Calculations on v_{Sc}⁰ (site 2 of 2) in ScAuOSe (P21) (simulation box of 32 atoms) with DD-RSH-CAM yield a calculated gap between filled and empty levels of 0.000 eV.
Calculations on the (101) surface of Ti2MoGe2 (P4/mbm) (12.3 Å film) with r2SCAN+SOC yield a density of states within about 0.2 eV of the Fermi level of 0.587 states/eV per atom.
With r2SCAN, we obtain for v_{As}⁰ (site 2 of 3) in Zr2CuAs4 (P-4m2) (simulation box of 28 atoms) a mean outward shift of the defect site's first shell of neighbours of -0.047 Å and a largest shift of a host atom of 0.131 Å.
Calculations on Zr3Cr2N5 (100) (C2/m) (thickness t = 17.5 Å) with r2SCAN yield a surface energy of 1.82 J/m2.
Calculations on Y_{Fe}⁰ (site 2 of 2) in YFe6Ga6 (Immm) (simulation box of 26 atoms) with PBEsol yield a density of states within about 0.4 eV of the Fermi level of 0.651 states/eV per atom, a spin polarisation near the Fermi level of -22.01 %, a net spin moment of the cell of 18.28 μB and a largest spin moment on one atom of 2.002 μB.
With LDA, we obtain for CsMgZn3As3 (Pmm2) a mean electron mass of 0.18 m_e.
With SCAN+rVV10, we obtain for a neutral B vacancy in Y3Fe2B2N3 (I4/mmm) (50-atom cell, from the pure elements) (remark: doubtful: it includes the strain energy of another functional's geometry) a defect formation energy of 2.69 eV.
With PBEsol, we obtain for the (110) surface of Y5CuTe4 (I4/m) (6.7 Å film) (remark: doubtful: the average over energy may be far from the value at the Fermi level itself, and can even change the other way) a density of states within about 0.2 eV of the Fermi level of 0.783 states/eV per atom.